## RuSi [Pm-3m], in tension along [221], other stresses relaxed
DFT (r2SCAN) results
tensile modulus at low strain: 221 GPa

## hexagonal silicon carbide [P6$_{3}$mc, No. 186], 6H polytype, [10$\bar{1}$0] uniaxial tension, all other stress components zero
DFT (r2SCAN) results
tensile modulus at low strain: 499 GPa

## BN [P63/mmc], layered hexagonal structure, in tension along [10-10], other stresses relaxed
r2SCAN+rVV10 results
tensile modulus at low strain: 884 GPa